DFT results

monoclinic HfO2 [P21/c], Si on Hf's site next to interstitial Cu, charge +2, spin 1/2, about C1 symmetry, nucleus: Hf with 7 O at 2.08 to 2.21 Å and 1 Cu at 2.74 Å, 2.74 Å from the atom with the most spin; HSE06 (remark: hardly checked against measurements for such a metal; the isotropic part lacks core polarization); principal ¹⁷⁷Hf hyperfine value (smallest in size) -3.29 MHz; principal ¹⁷⁷Hf hyperfine value (middle in size) -3.56 MHz; principal ¹⁷⁷Hf hyperfine value (largest in size) -3.91 MHz